{"formula": "monoclinic CsAuSiS3", "sg": "C2/m", "xc": "r2SCAN+rVV10", "energy of formation [eV per atom]": -0.93}
{"formula": "rhombohedral Pt-Cu compound Pt4Cu3", "sg": "R3", "xc": "DFT-r2SCAN", "energy of formation [eV per atom]": -0.13}
{"formula": "Nb4CS5", "sg": "C2/m", "xc": "DFT-r2SCAN", "energy of formation [eV per atom]": -1.15}
{"formula": "monoclinic Mg-Pt-Ga compound Mg8PtGa2", "sg": "C2/m", "xc": "DFT-r2SCAN", "energy of formation [eV per atom]": -0.29}
{"formula": "monoclinic Nb-Fe-Al compound NbFe3Al2", "sg": "C2/m", "xc": "DFT-r2SCAN", "energy of formation [eV per atom]": -0.19}
{"formula": "antiperovskite Sc3InB", "sg": "Pm-3m", "xc": "DFT-r2SCAN", "energy of formation [eV per atom]": -0.49}
{"formula": "rhombohedral bismuth indium tin selenide BiIn4SnSe8", "sg": "R3m", "xc": "r2SCAN+rVV10", "energy of formation [eV per atom]": -0.51}
{"formula": "Cs3AgPb4", "sg": "Pmmn", "xc": "DFT-r2SCAN", "energy of formation [eV per atom]": -0.34}
{"formula": "monoclinic FeTe3O7Br", "sg": "P21/c", "xc": "r2SCAN+U", "energy of formation [eV per atom]": -1.22}
{"formula": "Tl2FeTiO6", "sg": "R3", "xc": "r2SCAN+U", "energy of formation [eV per atom]": -1.69}
{"formula": "Li2TaO3", "sg": "C2/m", "xc": "DFT-r2SCAN", "energy of formation [eV per atom]": -2.57}
{"formula": "rhombohedral V-Mo-Rh compound V2MoRh9", "sg": "R3m", "xc": "DFT-r2SCAN", "energy of formation [eV per atom]": -0.36}
{"formula": "orthorhombic tungsten iron boride WFeB2", "sg": "Amm2", "xc": "DFT-r2SCAN", "energy of formation [eV per atom]": -0.28}
{"formula": "monoclinic C4H8N2O6U", "sg": "C2/c", "xc": "r2SCAN+rVV10", "energy of formation [eV per atom]": -0.90}
{"formula": "monoclinic Sr-Ni-Sn compound Sr3Ni2Sn3", "sg": "C2/m", "xc": "DFT-r2SCAN", "energy of formation [eV per atom]": -0.51}
{"formula": "rhombohedral La-Ru-Pd-Al compound LaRuPd2Al4", "sg": "R-3m", "xc": "DFT-r2SCAN", "energy of formation [eV per atom]": -0.79}
{"formula": "tetragonal V-Cr-Rh compound V2CrRh9", "sg": "P4/mmm", "xc": "DFT-r2SCAN", "energy of formation [eV per atom]": -0.32}
{"formula": "trigonal Hf-Mn-Ga compound Hf3Mn8Ga", "sg": "P3m1", "xc": "DFT-r2SCAN", "energy of formation [eV per atom]": -0.14}
{"formula": "orthorhombic La-Ag-In compound LaAgIn", "sg": "Imm2", "xc": "DFT-r2SCAN", "energy of formation [eV per atom]": -0.55}
{"formula": "C23H32N4", "sg": "P1", "xc": "r2SCAN+rVV10", "energy of formation [eV per atom]": -0.05}
{"formula": "monoclinic cesium rubidium rhenium sulfide CsRbReS4", "sg": "P21/m", "xc": "r2SCAN+rVV10", "energy of formation [eV per atom]": -0.96}
{"formula": "triclinic V5P6O24Te", "sg": "P1", "xc": "r2SCAN+U", "energy of formation [eV per atom]": -2.37}
{"formula": "cubic Zr-Fe-Al compound Zr6Fe7Al16", "sg": "Fm-3m", "xc": "DFT-r2SCAN", "energy of formation [eV per atom]": -0.42}
{"formula": "tetragonal Ti-Ta-Al compound TiTa2Al", "sg": "P4/mmm", "xc": "DFT-r2SCAN", "energy of formation [eV per atom]": -0.19}